Simulation summary

Q: What does vdW-DF-cx give for a sheet of ordered MoS0.25Te1.75 (space group Pm) (layer number N = 1) (remark: doubtful)?
A: The electron work function is 4.5 eV.

Q: What does PBE+D3(BJ) give for a (001) film of AlCu (about 13 Å thick (on the ordered crystal's own axes), with Ag for the outermost Cu)?
A: The electron work function is 4.1 eV.